Simulation summary

r2SCAN meta-GGA run on low-density amorphous InGaZnO4 (4.75 g/cm³), O atom (bonded to 2 Ga; to 3 Ga without the defect; 3.15 Å from the defect) at an O vacancy (charge +2; the missing O was bonded to 1 Ga and 2 Zn; nearest metals Ga at 2.5 Å, Zn at 2.8 Å, Zn at 2.9 Å, In at 3.0 Å and Ga at 3.7 Å) (remark: not checked against measurements; a learned potential made the glass; without the cell's charged background, about 0.2 eV higher per unit of positive charge; with the core hole its sign may differ) finished: initial-state contribution to the O 1s binding energy shift from the average over O atoms in the defect-free film = 0.24 eV, initial-state ΔBE(O 1s) vs. the same atom without the defect = -0.09 eV